First-principles data

1. Ag2VO2(AsO4) (space group P-1): r²SCAN electron Frohlich coupling 6.10, mean longitudinal polar phonon 34 meV
2. Dy2O2S (space group P-3m1), at a temperature of 600 K: r²SCAN frequency below which heat is carried in 100 nm grains (50%) 87 cm-1, frequency below which heat is carried in 100 nm grains (90%) 181 cm-1
3. ordered Bi2Se1.5S1.5 (space group Pmc21), at a temperature of 300 K: r²SCAN+rVV10 median free path (heat carriers) 16 nm, median speed (heat carriers) 1.3 km/s, median lifetime (heat carriers) 11 ps
4. CsGaHP3O10 (space group C2): r²SCAN powder d 0.34 pm/V, largest d with pump and harmonic polarised alike 0.57 pm/V, Miller ratio 0.122 pm/V
5. Mg2SnO4 (space group Pbam), holes: HSE06 with spin–orbit coupling Seebeck coefficient at 900 K (doping 1e+18 per cm³) 835 μV/K, Seebeck coefficient at 900 K (doping 1e+19 per cm³) 636 μV/K, Seebeck coefficient at 900 K (doping 1e+20 per cm³) 439 μV/K, Seebeck coefficient at 900 K (doping 1e+21 per cm³) 248 μV/K
6. Ga2SiSe (space group I-42d): r²SCAN static dielectric constant 14.3
7. PbGaO(BO3) (space group Pnma), at a temperature of 300 K: r²SCAN lattice thermal conductivity (a) 2.5 W/(m K), lattice thermal conductivity (b) 4.3 W/(m K), lattice thermal conductivity (c) 3.1 W/(m K)
8. Zr4InSnC2 (space group P-6m2): r²SCAN superconducting temperature at other mu star (0.10) 0.00 K, superconducting temperature at other mu star (0.16) 0.00 K